{"formula": "Ru₄Rh₅", "sg": "I4/mmm", "case": "(110) facet, 11.3 Å film", "xc": "r²SCAN", "DOS within ~0.2 eV of EF [states/eV per atom]": 1.256}
{"formula": "tetragonal strontium hafnium oxide", "xc": "HSE", "calculated band gap [eV]": 5.7, "observed": "SrHfO3 (cubic perovskite, Pm-3m): band gap = 6.1 eV"}
{"formula": "Mn₃Ga", "case": "(101̄0) surface slab, about 9 Å thick, with Al for the outermost Ga", "xc": "r²SCAN", "remark": "doubtful", "work function Φ [eV]": 4.7}
{"formula": "Mo₁₅Si₂Sb₁₀", "sg": "Cm", "case": "close pair", "xc": "HSE", "remark": "doubtful: it includes the strain energy of another functional's geometry", "defect pairing energy (negative when pairing is favourable) [eV]": -0.095}